We ran DFT (r2SCAN) on Pr2SnS5 in Pbam (at 300 K) and found that its median phonon MFP for thermal transport is 10 nm, its median v_g (heat carriers) is 2.2 km/s and its median τ_ph (heat carriers) is 4.5 ps.
When Ti4GaC3 in P63/mmc is calculated with DFT (r2SCAN), the atomic volume is 11.9 Å^3/atom.
We ran r2SCAN+rVV10 and r2SCAN on ZrS2 in #186 and found that its longitudinal piezoelectric e constant maximised over direction is 0.03 C/m2, its piezoelectric coefficient d_33 maximized over crystal orientation is 3.7 pC/N, its highest shear-mode piezoelectric charge coefficient is 9.9 pC/N, its absolute value of the hydrostatic piezoelectric charge coefficient is 0.7 pC/N, its largest longitudinal open-circuit electric field per unit uniaxial stress is 16.1 mV m/N and its maximum k_t² is 0.0 %.
When WMg3N3 in #63 (T/K = 300) is calculated with DFT (r2SCAN), the third- to second-order force ratio F_3/F_2 in percent at classical thermal displacements is 16, the 4ph percentage of the scattering rate of heat-carrying modes is 5 and the tunnelling contribution as a percentage of thermal conductivity is 3.
We ran HSE06+SOC on electrons as charge carriers in SnAlAgS4 in #74 and found that its Seebeck coefficient at room temperature and a carrier concentration of 1e+18 cm⁻³ is -306 μV/K, its Seebeck coefficient at room temperature and a carrier concentration of 1e+19 cm⁻³ is -132 μV/K and its Seebeck coefficient at room temperature and a carrier concentration of 1e+20 cm⁻³ is -36 μV/K.
We ran r2SCAN+U on AlGaNiO4 in #74 (T/K = 300) and found that its cutoff frequency for 50% of the phonon heat transport is 88 1/cm and its cutoff frequency for 90% of the phonon heat transport is 224 1/cm.
When ZrGeF6 in #225 is calculated with DFT (r2SCAN), the frequency of the strongest IR mode is 386 1/cm, the highest infrared intensity among the vibrational modes is 3060 km/mol, the infrared intensity sum is 5213 km/mol and the highest infrared-active longitudinal optical mode frequency is 589 1/cm.
When CsCa(N3)3·H2O in P-1 is calculated with DFT (r2SCAN), the frequency of the highest phonon mode is 3554 1/cm, the ω_LO,max at Γ is 3554 1/cm, the ⟨ω_ph⟩ is 686 1/cm, the Debye temperature Θ_D based on the mean phonon frequency ⟨ω⟩ is 1317 K, the widest phononic band gap is 1235 1/cm and the zero-point vibrational energy is 127.6 meV/atom.
We ran r2SCAN+rVV10 on Rh2Te2IBr in #8 (T/K = 300) and found that its κ_L along a in a single 100 nm grain is 1.7 W/m-K, its grain-interior phonon thermal conductivity parallel to b at 100 nm grain size is 7.4 W/m-K and its intragranular κ_lat along the c axis (grain size 100 nm) is 5.0 W/m-K.
We ran r2SCAN+U on modified pyrochlore Fe2RbF6 and found that its Rb RMS displacement per axis at 0 K is 0.059 Å, its Fe RMS displacement per axis at 0 K is 0.044 Å and its F RMS displacement per axis at 0 K is 0.068 Å.
When GaCdON in #29 (T/K = 300) is calculated with DFT (r2SCAN), the phononic part of the thermal conductivity for heat flow along the crystallographic a axis is 13 W/m-K, the b-direction phonon thermal conductivity k_ph is 12 W/m-K and the c-axis phonon thermal conductivity k_ph is 17 W/m-K.
When free holes in Sn2ZnCdAs4 in #82 is calculated with r2SCAN+SOC (remark: The undoped crystal's own electrons and holes change the coefficient by 10 μV/K or more up to 10¹⁸ per cm³ at 300 K, up to 10¹⁹ at 600 K and up to 10²⁰ at 900 K, and the second set's often at heavier doping and lower temperature too. Those values, of which some even have their sign reversed, hang on the gap, and on giving electrons and holes the same relaxation time. r2SCAN usually makes a gap too narrow. HSE06 gives these bands a gap of 0.45 eV), the maximum S²σ/τ at room temperature for abs(S) ≥ 100 μV/K is 6.3 ×10¹⁰ W/(m K² s) and the maximum S²σ/τ at 600 K for abs(S) ≥ 100 μV/K is 29 ×10¹⁰ W/(m K² s).